With GGA-PBEsol, we obtain for Co3PtSi4 (R3) (remark: doubtful: the average over energy may be far from the value at the Fermi level itself, and can even change the other way) a density of states within about 0.4 eV of the Fermi energy of 0.353 states/eV per atom. Calculations on a neutral molybdenum monovacancy in MoRu (P-6m2) (supercell size: 36 atoms, chemical potential limit: Ru-rich) with GGA-PBE yield a defect formation enthalpy ΔH_f of 2.61 eV.